B diffusion along the coincidence interface of Rh(111) with TiN(001), 16:11 coincidence cell, rotation angle 4.3°, TiN strained by 2.4% and -0.8% by RPBE (remark: the same calculation in r2SCAN missed its lab check; an idealized interface) -> energy of the substitutional B above the most stable state of B there 1.22 eV, energy of the interstitial B above the most stable state of B there 0.00 eV